Computed values

## cobalt hafnium silicide Co2HfSi2 (space group I4/mmm, #139), In(Si), 10% In substitution
GGA-PBEsol results
density of states within about 0.4 eV of the Fermi level: 0.589 states/eV per atom

## B3C6P2N (space group P1, #1)
GGA-PBEsol results
bulk modulus: 293 GPa

## ZrTiO4 (space group Pmma), (100) surface, 7.8 Å film
r2SCAN meta-GGA results
ionization potential: 6.95 eV

## AlSb (aluminum antimonide) (space group Cmcm, #63), (110) face, 4.2 Å thin film
GGA-PBEsol results
remark: doubtful
density of states within about 0.2 eV of the Fermi level: 0.151 states/eV per atom